Calculations on tetragonal AgPS4Zn (space group I-4) with r²SCAN yield a conduction-band density-of-states effective mass of 4.5 mₑ, a conduction band effective density of states N_c at room temperature of 2.4e+20 per cm³, an energy separation to the next conduction band of 0.50 eV, a m_h of 1.1 mₑ, a hole density-of-states effective mass of 2.1 mₑ and a valence band effective density of states N_v at room temperature of 7.8e+19 per cm³.

Calculations on monoclinic CdMgTe2 (space group Pm) with r2SCAN+rVV10 yield a conduction-band density-of-states effective mass of 0.16 mₑ, a conduction band effective density of states N_c at room temperature of 1.6e+18 per cm³, an energy separation to the next conduction band of 0.66 eV, a m_h of 0.69 mₑ, a hole density-of-states effective mass of 1.1 mₑ and a valence band effective density of states N_v at room temperature of 2.8e+19 per cm³.